{"compound": "α-Al2O3 with a hydroxylated (1-102) facet carrying terminal OH at 4.1 nm⁻² and bridged OH at 4.1 nm⁻²", "system": "surface O atom (bonded to 3 Al; 1.4 Å below the surface's top heavy atom; one of 5 alike)", "method": "HSE06 ΔSCF on r2SCAN+rVV10 geometries", "oxygen 1s ionisation energy referred to the vacuum level and calibrated against one measured line [eV]": 534.95, "XPS chemical shift of O 1s from the substrate component [eV]": -0.81}
{"compound": "diamond (C)", "system": "Na(C), neutral, 3 unpaired electrons, 1e20 defects/cm³", "method": "r2SCAN + T-matrix and Boltzmann transport", "remark": "this method missed its lab check; leaves out scattering by the defect's spin or reorientation; rough, as a distortion around the defect is nearly unstable", "lattice thermal conductivity κL at 300 K in the mass-only approximation for defect scattering [W/m·K]": 1290, "κL (300 K, defect IFC perturbation only) [W/m·K]": 576}